- gallium monoarsenide (GaAs) (space group No. 216), As-core undissociated 60° dislocation with Mg on the Ga site,, Burgers vector 1/2⟨110⟩, line along ⟨110⟩, glide plane (111), core structure: glide set, with a 5/7 ring and a single period, one defect per 16.0 Å of line: r²SCAN nearest-neighbor distance of Mg at the dislocation core, charge state -1 2.58 Å, Löwdin charge on Mg at the dislocation core in charge state -1 1.41 e, distance from the dislocation core center to the most stable site, q = -1 3.8 Å, excess Voronoi volume of its most stable site in the clean dislocation core, for charge state -1 10.9 %